When TiSiO4 (P-6m2) (+3% uniaxial strain along [1-100], other dimensions held) is calculated with PET-OMAD-S (machine-learned potential) (remark: without LO-TO splitting), the highest zone-center phonon frequency is 1142 cm⁻¹.

We ran DFT-PBE on rhombohedral ordered Mg0.5Zn0.5O (R3m) (+1% isotropic strain within the (0001) plane) (remark: without LO-TO splitting) and found that its highest zone-center phonon frequency is 521 cm⁻¹.